Calculated properties

With DFT (r2SCAN), we obtain for La5Ni2Sb (lanthanum nickel antimonide) (I4/mcm) a calculated E_gap with SO coupling of 0.00 eV.

With r2SCAN+rVV10, we obtain for Nb2TaTe2Se4 (P3m1) a calculated E_gap with SO coupling of 0.00 eV.

Calculations on Pt2Bi3Sb (platinum bismuth antimonide) (P21) with hybrid DFT (HSE06) yield a calculated E_gap with SO coupling of 0.00 eV.

With DFT (r2SCAN), we obtain for Nb6GaSb (Pm-3) a calculated E_gap with SO coupling of 0.00 eV.

With hybrid DFT (HSE06), we obtain for KGaSb (potassium gallium antimonide) (Pmmn) a calculated E_gap with SO coupling of 0.00 eV.

With hybrid DFT (HSE06), we obtain for SiTeSe (C2/m) a calculated E_gap with SO coupling of 0.00 eV.

Calculations on NiTeSe (P3m1) with hybrid DFT (HSE06) yield a calculated E_gap with SO coupling of 0.00 eV.

With hybrid DFT (HSE06), we obtain for CaAl9ZrO18B (P63/m) a calculated E_gap with SO coupling of 6.68 eV.